DFT results

r2SCAN+rVV10 run on disordered RuO₂ layer on Ru(0001), with 3.8 OH per nm² (a model of ruthenium's native oxide), reaction Ru(EtCp)2 → C14H17Ru* + H* (by C-H scission, on the surface's metal atoms; Ru(EtCp)2 = bis(ethylcyclopentadienyl)ruthenium) at a full inhibitor layer of (dimethylamino)trimethylsilane (bound by SiMe3(NMe2) + H* → SiC3H9* + C2H7N; 2.5 per nm²), less one molecule per cell,, A = 1.57 nm² per cell (remark: not checked against measurements; from a constrained structure, not a true saddle; one patch of a glass that a learned potential made) finished: change in transition-state energy on inhibition, inhibited minus uninhibited, most favourable site on each surface = 0.32 eV
rev-vdW-DF2//r2SCAN+rVV10 run on amorphous Al2O3 with 7.2 OH per nm², reaction MoF6 → MoF5* + F* at a full inhibitor layer of butylphosphonic acid (bound by BuPO3H2 + OH* → PC4H10O3* + H2O; 5.4 per nm²), less one molecule per cell,, 1.11 nm² cell (remark: not checked against measurements; a higher saddle may lie on the way; an unconfirmed saddle; one patch of a glass that a learned potential made; the reference layer relaxed to a lower form; the slab has a lower form) finished: change in transition-state energy on inhibition, inhibited minus uninhibited, most favourable site on each surface = 1.06 eV
rev-vdW-DF2//r2SCAN+rVV10 run on clean Mo(110), reaction MoF6 → MoF5* + F* at a full inhibitor layer of 3-hexyne (bound by hexyne → C6H9* + ½ H2; 3.3 per nm²), A = 1.54 nm² per cell (remark: not checked against measurements; the top may be a constrained point on the way into the layer) finished: change in transition-state energy on inhibition, inhibited minus uninhibited, most favourable site on each surface = 2.30 eV